First-principles data

Task: estimate the MACE-MPA-0 (machine-learned potential) result for SnNiCuAg [Pmn21, orthorhombic].
Answer: arithmetic mean of the Voigt and Reuss shear moduli 24.50 GPa, E_VRH 68.20 GPa, ν (Hill average) 0.392, polycrystalline P-wave velocity 3.831 km s⁻¹, v_t (polycrystal) 1.614 km s⁻¹ and elastic-constant Debye temperature T_D 218.4 K

Q: What does MACE-MPA-0 (machine-learned potential) give for B2Nb2SO7 [Cm, monoclinic]?
A: The arithmetic mean of the Voigt and Reuss shear moduli is 63.22 GPa, the E_VRH is 162.7 GPa, the highest phonon frequency at q = 0 for the cell used in the calculation is 984.8 cm^-1, the formation energy referenced to the I41/amd phases of BNbO4 and BNbS4 is 144.1 meV atom⁻¹, the ν (Hill average) is 0.287 and the polycrystalline P-wave velocity is 6.876 km s⁻¹.